DFT results

[r²SCAN on r²SCAN+rVV10 geometries] bare Mo(110), surface Mo atom (bonded to 10 Mo, and to C of the adsorbate; level with the adsorbate-free surface's top heavy atom; one of 2 alike) beside intact adsorbed NiCp2, coverage 0.89 per nm² (remark: partly dissociated, with a bond stretched by over 18%; at best metastable, as a reacted form is lower): ground-state QTAIM charge of Mo = 0.12 e, Bader charge on Mo in the core-hole state, including the charge of the hole = -0.33 e
[r2SCAN meta-GGA] AuAl2 (Fm-3m, #225), molybdenum diffusing by the vacancy mechanism, Al-site substitutional–vacancy pair, vacancy also on the Al site: q_Bader(Mo) at the transition state = 0.60 e, Mo magnetic moment at the saddle point = 2.55 μ_B, defect relaxation volume in the saddle-point configuration = 2.2 Å3, shortest Mo-Au interatomic distance at the saddle point = 2.61 Å, shortest Mo-Al interatomic distance at the saddle point = 2.83 Å